Q: What does rev-vdW-DF2 give for SiBr2I2 adsorbed on the (110) facet of tetragonal-phase MoSi2 terminated by molybdenum and silicon?
A: The shortest interfacial Br–Mo bond, adsorbate Br to surface Mo is 2.67 Å, the minimum Si(ads)-Si(surf) bond distance is 2.58 Å, the shortest interfacial I–Mo bond, adsorbate I to surface Mo is 2.82 Å, the max. Br-Si bond length (adsorbate) is 2.52 Å and the Si–I bond distance in the adsorbate is 2.74 Å.